NTiV in P3m1, neutral vacancy on the Ti sublattice, supercell of 27 atoms; r2SCAN+rVV10; density of states within about 0.4 eV of the Fermi level: 0.550 states/eV per atom
Ca2GaIr2Si in P4mm; r²SCAN; density of states within about 0.4 eV of the Fermi level: 0.382 states/eV per atom